With r²SCAN, we obtain for the (1 1 2) face of Mn3FeOs4 (#123) (slab: large) a ΔE_N* (r2SCAN) of -1.37 eV, a ΔE_O* (r2SCAN) of -0.89 eV and a r2SCAN-calculated ΔΔE_ads(N − O) of -0.48 eV.
Calculations on the (10-14) face of BiIn(BO3)2 (#148) with r²SCAN yield an E_vac − E_VBM of 6.56 eV.
Calculations on Zn2SbN3 (Cc) with r2SCAN+rVV10 yield a shear modulus of 68 GPa and an E-modulus of 178 GPa.
Calculations on Pd5Be4P (#123) with r²SCAN yield a net spin moment of 0.00 μB/atom.